Compound	Symmetry	Theory	Heat of formation [eV per atom]
Ba2MgAs2	Cmc21	HSE06	-1.21